DFT results

Calculations on TiCoNi2Al2 (Amm2) with MACE-MPA-0 (machine-learned potential) yield a ΔH$_{f}$ of -0.46 eV/atom.